According to HSE06, KSn2 (space group P63/mmc) (r2SCAN structure) has an a-axis ρ₀λ figure of merit in the constant-mean-free-path approximation of 16.4 ×10⁻¹⁶ Ω m², a (ρ₀λ)_c, constant mean free path of 18.4 ×10⁻¹⁶ Ω m² and a ρ_0λ from the directionally averaged conductivity in the constant-mean-free-path approximation of 17.0 ×10⁻¹⁶ Ω m².

According to LDA, a stack of two identically oriented MoSe₂ monolayers with an interlayer registry halfway between AbA BcB and AbA CaC (P = 8 GPa along the layer normal, ABC notation starting at the bottom, uppercase for anion sites) (remark: not checked against measurements) has a ΔE (ΔH under pressure) vs. AbA BcB stacking of 74.95 meV per unit cell and an interlayer separation measured between the facing planes of atoms of 2.684 angstrom.

At the HSE06-D3(BJ)//r2SCAN+rVV10 level, methoxo(methyl)bis(methylcyclopentadienyl)hafnium adsorbed on a full inhibitor layer of acetic acid (bound by AcOH + NH2* → C2H3O2* + NH3; 4.3 per nm²) on non-crystalline Si₃N₄ with 4.3 surface NH₂ and 4.3 surface NH per square nanometer (1.16 nm² of surface per supercell) (remark: not checked against measurements; one patch of a glass that a learned potential made; the slab has a lower form) shows a molecular adsorption energy, E(surface + molecule) − E(surface) − E(molecule) of -0.87 eV.

At the ωB97M-V//ωB97X-D3(BJ) level, gaseous CuF(NH2) (name: amidofluorocopper) (remark: not checked against measurements; the double hybrid and the other functionals disagree) shows a vertical electron affinity (VEA) of 2.20 eV, an adiabatic electron affinity EA_ad of 2.37 eV and an anion VDE of 2.81 eV.